DFT results

compound  case  method  remark  core-level Mo 3d5/2 binding energy (from the Fermi level, calibrated to one measured line) [eV]  core-level Mo 3d5/2 binding-energy shift (relative to the substrate's own line) [eV]
p(2×1)-O/Mo(110) (0.5 ML, threefold hollow)  surface Mo atom (bonded to 2 O and 10 Mo, and to O of the adsorbate; 1.1 Å below the adsorbate-free surface's top heavy atom) beside intact adsorbed AlMe2(OiPr), adsorbed at an areal density of 0.89/nm²  PBEsol ΔSCF on r2SCAN+rVV10 geometries  its lab check passed, but had no case like this; at best metastable, as a reacted form is lower  228.34  0.44